| Crystal | System | Theory | Remark | Result |
|---|---|---|---|---|
| excess Ni atom in non-crystalline Al2SiO5 | charge q = +1, average of all cells | r2SCAN | a learned potential made the glass | Bader charge of Ni at the start of migration 0.73 e; total magnetic moment in the initial state of migration 1 μB; first-neighbor distance of Ni at the starting point of the migration path 1.94 Å; network deformation energy of the glass in the initial configuration of the diffusion hop 0.62 eV |
| extra nickel atom in organosilicate glass (SiCOH) with one methyl group per three Si | charge q = +1, average of all cells | r2SCAN | the glass is a bond-switching model | Bader charge of Ni at the start of migration 0.75 e; total magnetic moment in the initial state of migration 1 μB; first-neighbor distance of Ni at the starting point of the migration path 2.03 Å; network deformation energy of the glass in the initial configuration of the diffusion hop 0.72 eV |
| extra nickel atom in organosilicate glass (SiCOH) in which every Si bears one methyl group | charge q = +1, average of all cells | r2SCAN | the glass is a bond-switching model | Ni Bader charge, transition-state configuration of migration 0.74 e; total magnetization at the diffusion saddle point 1 μB; distance from Ni to its nearest atom at the transition state of migration 1.74 Å; E_strain of the glass (transition state of migration) 0.70 eV |